First-principles data

Within PET-OMat-S (machine-learned potential), BiAsO4 (space group Pbcn) (remark: without LO-TO splitting) is found to have a top optical phonon of 778 cm-1. Within GGA-PBEsol, Nb3Mo3CuAl (space group R3) is found to have a lowest optical phonon at the zone centre (negative if imaginary) of 91.15 cm⁻¹. Within r2SCAN meta-GGA, W3MoSi2C6 (space group P3m1) is found to have a lattice constant a of 3.112 Å, a lattice constant c of 17.07 Å, a density of 8.999 g/cm³ and a mean distance to the nearest neighbour of 1.956 Å. KLuO2 (space group P63/mmc) (on the lattice of KYO2) was studied in GGA-PBEsol (remark: without LO-TO splitting), where its top optical phonon equals 473 cm-1. CsRbLi2Se2 (space group P4mm) was studied in DFT-LDA, where its energy of formation equals -1.26 eV/atom. Within r2SCAN meta-GGA, NaK3Br4 (space group Cmmm) is found to have a hole mass (harmonic mean over directions) of 1.328 m_e and a highest zone-centre vibration of the computed cell of 156.4 cm⁻¹. Within GGA-PBEsol, CaMgS2 (space group R-3m) is found to have a theoretical band gap of 2.55 eV. Within HSE06 hybrid DFT, Tl2Li3I5 (space group C2/m) is found to have a highest zone-centre vibration of the computed cell of 301.2 cm⁻¹. Within r2SCAN meta-GGA, CsMg4PAs2 (space group P4/mmm) ((100) biaxial strain, ε_∥ = +2%, ε_⊥ = 0) is found to have a lowest optical phonon at the zone centre (negative if imaginary) of 32.91 cm⁻¹, a mean electronic relative permittivity of 6.126 and a long-wavelength refractive index (mean over directions) of 2.475. Within GGA-PBEsol, Ag2CaSnSe4 (space group I-42m) is found to have a volume of 28.4 Å³/atom. Within PET-OMat-S (machine-learned potential), Ag2CuAl3 (space group Pm) (remark: without LO-TO splitting) is found to have a top optical phonon of 335 cm-1. Au3SiF7 (space group Cm) was studied in GGA-PBEsol, where its energy of formation equals -1.59 eV/atom. Mg3Y2O6 (space group R3m) was studied in GGA-PBEsol (remark: doubtful), where its hole mass (harmonic mean over directions) equals 2.155 m_e. SrIrZn2 (space group R3m) was studied in PET-OMat-S (machine-learned potential), where its volume equals 22.8 Å³/atom. Within r2SCAN meta-GGA, Sc2HfO (space group Cmmm) (remark: doubtful: two programs disagree under PBEsol) is found to have a lattice constant a of 4.771 Å, a lattice constant b of 9.068 Å and a mean distance from the Hf site to its 2 nearest neighbours of 2.385 Å. NaGaSeTe (space group I212121) was studied in SevenNet-0 (machine-learned potential), where its volume equals 30.8 Å³/atom. When unstrained BeO (bromellite, P63mc) is measured, the highest zone-centre phonon is 1097 cm⁻¹ (Raman). wurtzite BeO ([1-100] axis strained uniaxially by +1%) was studied in r2SCAN meta-GGA (remark: without LO-TO splitting), where its top optical phonon equals 892 cm-1. Within r2SCAN meta-GGA, NaGeH (space group P21/m) is found to have a density of 3.048 g/cm³, a mean distance to the nearest neighbour of 1.859 Å, a lattice constant a of 4.728 Å, a lattice constant b of 4.012 Å, a lattice constant c of 6.030 Å and a β of the conventional cell of 113.0 °. Within GGA-PBEsol, Zr4BN3 (space group Pm-3m) is found to have a density of states within about 0.2 eV of the Fermi level of 0.314 states/eV per atom. Within GGA-PBEsol, V2Pd5Pt (space group I4/mmm) (remark: not the ground state) is found to have a net moment of 0.30 μB/atom. CdHg2Zn2S5 (space group Imm2) was studied in r2SCAN meta-GGA, where its hole mass (harmonic mean over directions) equals 0.312 m_e. InGa5ScN7 (space group R3m) was studied in GGA-PBEsol, where its lowest optical phonon at the zone centre (negative if imaginary) equals 44.89 cm⁻¹. Within TASK, In4SbN3 (space group P-43m) is found to have a density of states within about 0.4 eV of the Fermi level of 0.293 states/eV per atom. Within GFN1-xTB (tight binding), B3N2As (space group P3m1) is found to have a volume of 8.4 Å³/atom. Within PBEsol+DMFT, V4SiC2S (space group P-6m2) (using the Ti4SiC2S cell parameters) is found to have a theoretical band gap of 0.00 eV. Tl2SnPbSe3 (space group Cm) was studied in GGA-PBEsol, where its lowest optical phonon at the zone centre (negative if imaginary) equals 32.75 cm⁻¹. Within GGA-PBEsol, IrRh (space group Pmmn) is found to have an electron-phonon coupling constant λ of 0.381 and an electrons' mean free path at 300 K of 7.754 nm. Within GGA-PBEsol, AgSn (space group Pmma) is found to have a density of states within about 0.2 eV of the Fermi level of 0.317 states/eV per atom, a mean Fermi velocity of 10.84 10⁵ m/s, a Drude plasma energy (mean over directions) of 7.943 eV and a resistivity times mean free path, ρλ (mean over directions) of 9.934 10⁻¹⁶ Ω m². CsPbCO3F (space group P-6m2) ((0001) plane strained biaxially by +0.5%) was studied in HSE06 hybrid DFT, where its lowest optical phonon at the zone centre (negative if imaginary) equals -106.9 cm⁻¹. Within r2SCAN+D4+SOC, CuGa2AsS2 (space group I-4m2) is found to have a volume of 19.7 Å³/atom. Within HSE06 hybrid DFT, Ni2AuCd (space group P4/mmm) is found to have an energy of formation of 0.08 eV/atom. Within GGA-PBEsol, Zn6S2Te3Se (space group Cm) is found to have a hole mass (harmonic mean over directions) of 0.206 m_e, a shear modulus (Hill average) of 26.85 GPa, a Young's modulus (Hill average) of 69.89 GPa, a Poisson's ratio (Hill average) of 0.302 and a longitudinal speed of sound in a polycrystal of 4.224 km/s.